Calculated properties

HSE06 on r2SCAN+rVV10 geometries predicts that SnS-structured monolayer SiS (polar input structure, geometry optimized) (remark: not checked against measurements; another form is lower than the polar one) has a 2D in-plane polarisation of 646 pC/m and an effective charge per metal atom averaged over the polar displacement of 3.8 e.